DFT results

compound	space group	theory	remark	energy of mixing from Cs3TcO4 and Rb3TcO4 in the I-42m structure [meV/atom]
Cs₂RbTcO₄	I-42m	PBEsol	doubtful: the cell and its end members may not have kept one structure	12.22